{"formula": "LiCaAlF6", "sg": "P-31m", "xc": "RPBE", "remark": "doubtful: it includes the strain energy of another functional's geometry", "E − E(P-31c ordering) [meV atom⁻¹]": 311.8}